DFT results

[PBEsol] Ga6AsSb5 (Pmm2): ΔHf = -0.1 eV per atom
[r²SCAN] Ir2CuAl4 (R-3m, rhombohedral) (remark: without LO-TO splitting): highest optical phonon frequency at Γ = 366 cm⁻¹
[r2SCAN+rVV10] SrGaP (P4/nmm, tetragonal): average volume per atom = 27 Å3/atom
[r²SCAN] SrRhNi (Imma, orthorhombic) (remark: without LO-TO splitting): highest optical phonon frequency at Γ = 199 cm⁻¹
[LDA] InAsS4 (I-4, tetragonal): average volume per atom = 24 Å3/atom
[PET-MAD-S 1.6+D3(BJ) (machine-learned potential)] K2NaLiSSe (Pmm2, orthorhombic) (remark: without LO-TO splitting): highest optical phonon frequency at Γ = 307 cm⁻¹
[r2SCAN+D3(BJ)] Mg4ZnO5 (I4/m, tetragonal): ΔHf = -2.7 eV per atom
[PBEsol+D3(BJ)] SrCu2O2 (I41/amd, tetragonal), +2% axial strain in the [001] direction: computed direct band gap = 1.715 eV; vs experiment: unstrained SrCu2O2 (tetragonal, I41/amd): band gap = 3.3 eV (direct)
[rVV10] SnGe3S8 (C2/m, monoclinic), with the lattice vectors of SnPt3S8: computed E_gap = 0.0 eV
[r2SCAN+rVV10] Ge2Te3 (P-31m, trigonal): a-axis length = 6.940 angstrom, c = 7.064 angstrom, density = 5.951 g/cm3, mean nearest-neighbour distance = 2.614 angstrom, mean bond length at the Ge site for 4-fold coordination = 2.733 angstrom
[vdW-DF-cx] WP2 (C2/m, monoclinic), -3% axial strain in the [100] direction: density of states within about 0.2 eV of the Fermi energy = 0.279 states/eV per atom
[PBEsol] Ag2AlAsS4 (P1): static dielectric constant ε0 = 16
[PET-MAD-S 1.6+D3(BJ) (machine-learned potential)] BaCu2GeSe4 (I222), +1.5% biaxial strain in the (001) plane (remark: without LO-TO splitting): highest optical phonon frequency at Γ = 268 cm⁻¹
[HSEsol] SrMgAu2In2 (P-3m1, trigonal): density of states within about 0.2 eV of the Fermi energy = 0.313 states/eV per atom
[PET-OMat-S (machine-learned potential)] CaLaS2 (R-3m): minimum optical phonon frequency ω_min at the Γ point (imaginary modes negative) = 135.1 cm⁻¹
[r²SCAN] YRu2GeSi (I4mm, tetragonal): phonon contribution to the basal-plane electrical resistivity at 300 K = 22.51 μΩ-cm, phonon-limited resistivity along the c axis at 300 K = 12.52 μΩ-cm, electron-phonon coupling constant λ = 0.294, electronic MFP λe (T = 300 K) = 8.396 nm
[PBEsol] Ba2Y2O5 (C2/m), -4.5% uniaxial strain along [100]: average volume per atom = 17 Å3/atom
[PBEsol] Ga3Al5 (Cmmm, orthorhombic): minimum optical phonon frequency ω_min at the Γ point (imaginary modes negative) = 72.27 cm⁻¹, electron-phonon coupling constant λ = 0.690, electronic MFP λe (T = 300 K) = 10.72 nm
[rVV10] SbP (P-3m1): average volume per atom = 28 Å3/atom
[PBEsol] Ti3Mo2 (R-3m), -1% biaxial strain in the (0001) plane: computed E_gap = 0.0 eV
[SCAN] HfZrRuN3 (P3m1): density of states within about 0.2 eV of the Fermi energy = 0.329 states/eV per atom
[HSE12s] RhPd3 (I4/mmm): computed E_gap = 0.0 eV
[r2SCAN0] GeSi3 (C2/m, monoclinic): computed E_gap = 1.8 eV
[PET-OMAD-S (machine-learned potential)] ZrSi2Ge3 (P3m1): minimum optical phonon frequency ω_min at the Γ point (imaginary modes negative) = -35.70 cm⁻¹
[PET-OMat-S (machine-learned potential)] Ba4CaTe5 (R-3m, rhombohedral): compression modulus = 29 GPa
[AM05] VNb (Fd-3m, cubic), with the lattice vectors of TaNb: density of states within about 0.2 eV of the Fermi energy = 1.903 states/eV per atom, mean carrier speed at the Fermi energy = 3.491 10⁵ m/s, electron spin polarization in an energy window around EF = -10.07 %
[HSE06] HfCuSn (P63mc), +1% uniaxial strain along [1-100]: density of states within about 0.2 eV of the Fermi energy = 0.227 states/eV per atom, strain energy = 0.911 meV per atom, uniaxial stress (tension positive) = 1.602 GPa
[DD-PBE0] Li2MgGeS2Se2 (C2): computed E_gap = 3.7 eV
[r²SCAN] HfPtNiZn (F-43m, cubic): a-axis length = 6.222 angstrom, density = 13.72 g/cm3, mean nearest-neighbour distance = 2.694 angstrom
[SCAN+rVV10] HfSi2C3 (Imm2): average volume per atom = 12 Å3/atom
[PBEsol] HfNbAl4 (F-43m, cubic): polarization-averaged intraband plasma energy = 3.963 eV, product of resistivity and electron mean free path, averaged over directions = 17.09 10⁻¹⁶ Ω m², Poisson's ratio (Hill) = 0.211, speed of sound (longitudinal, polycrystalline) = 6.399 km/s, shear sound speed (polycrystalline) = 3.872 km/s, Debye temperature from elastic wave velocities = 503.1 K
[HSE06] V2Al3 (C2/m, monoclinic), -1% axial strain in the [001] direction: average volume per atom = 14 Å3/atom